Calculated properties

## adsorbed RuOF on Ru(0001) with preadsorbed O at 3.9 atoms/nm², A = 1.02 nm²
r2SCAN+rVV10//rev-vdW-DF2 results
remark: the same calculation in rev-vdW-DF2 missed its lab check on clean surfaces; may be bound too weakly, as this method favours another spin
adsorption energy (negative if bound): -4.51 eV
change in adsorption energy from the clean surface (positive if weaker): 0.78 eV

## Al(CH3)2Cl/Mo(321)
optB88-vdW//rev-vdW-DF2 results
remark: the same calculation in rev-vdW-DF2 missed its lab check; some starts fell apart, so it may be short-lived
adsorption energy (negative if bound): -2.64 eV
formation energy (against Al(s), CH4(g), HCl(g) and H2(g)): -2.71 eV

## InMe3 adsorbed on Si(100)-(2×1), with one OH and one H on each dimer, and every OH on the same side of the row, adsorbed without dissociation, 0.85/nm²
RPA+rSE@PBEsol//r2SCAN+rVV10 results
remark: not checked against measurements
adsorption energy (negative if bound): -0.90 eV

## Cl2 adsorbed on α-cristobalite SiO2(101) with 4.9 Si-CH3 per nm², coverage 0.61 per nm², intact
r2SCAN+rVV10 results
remark: not checked against measurements; at best metastable, as a reacted form is lower in r2SCAN+rVV10
adsorption energy (negative if bound): -0.28 eV